DFT results

tetragonal La₄BiTe₇ in P4̄m2, neutral Te vacancy (V_Te) (site 1 of 5), supercell size: 24 atoms, reference: pure elements by DFT-HSE06 (remark: doubtful: it includes the strain energy of another functional's geometry) => defect formation energy 2.15 eV
TaW5Mo4 in P4/mmm, neutral Mo-on-W antisite (site 3 of 3), 40-atom cell, from the pure elements by r2SCAN+SOC (remark: doubtful: it includes the strain energy of another functional's geometry) => defect formation energy 0.03 eV
tetragonal Y₂Sc₂Ge₂N in I4/mmm, neutral C interstitial defect (Cᵢ), supercell size: 35 atoms, reference: pure elements by mBEEF (remark: doubtful: it includes the strain energy of another functional's geometry) => defect formation energy 0.94 eV
tetragonal Pb₂CdSSe₂ in I4mm, neutral Pb self-interstitial (Pbᵢ), supercell size: 30 atoms, reference: pure elements by DFT-HSE06 (remark: doubtful: it includes the strain energy of another functional's geometry) => defect formation energy 3.19 eV
trigonal KAgSiF₆ in P312, neutral K self-interstitial (Kᵢ), supercell size: 27 atoms, reference: pure elements by DFT-PBEsol => defect formation energy -0.90 eV
orthorhombic FrRbSb₃ in Fmmm, neutral Sb vacancy (V_Sb) (site 1 of 2), supercell size: 30 atoms, reference: pure elements by DFT-r2SCAN => defect formation energy 1.40 eV
Ga4Al2N3P3 in P2, neutral P vacancy (next to 2 Al and 2 Ga), 24-atom cell, from the pure elements by SOGGA => defect formation energy 1.16 eV
hexagonal Ti₅Pt₃ in P6₃/mcm, neutral Ti vacancy (V_Ti) (15-fold site), 32-atom cell, Ti-rich growth conditions by DFT-HSE06 (remark: doubtful: it includes the strain energy of another functional's geometry) => defect formation energy 3.94 eV
rhombohedral CrSnO₂ in R3̄m, neutral Cr vacancy (V_Cr), supercell size: 28 atoms, reference: pure elements by DFT-HSE06 (remark: doubtful: it includes the strain energy of another functional's geometry) => defect formation energy 6.38 eV
tetragonal Ti₂PdSi₂ in P4/mbm, neutral Pd vacancy (V_Pd), supercell size: 30 atoms, reference: pure elements by OFR2 (remark: doubtful: it includes the strain energy of another functional's geometry) => defect formation energy 3.02 eV
monoclinic LaZrTe₃ in C2/m, neutral Te vacancy (V_Te) (3-fold site), supercell size: 30 atoms, reference: pure elements by optPBE-vdW (remark: doubtful: it includes the strain energy of another functional's geometry) => defect formation energy 3.46 eV
tetragonal SrPd₄Bi₂ in I4/mcm, neutral Pd on the Bi site (Pd_Bi), supercell size: 28 atoms, reference: pure elements by PET-OMAD-S (machine-learned potential) => defect formation energy 1.15 eV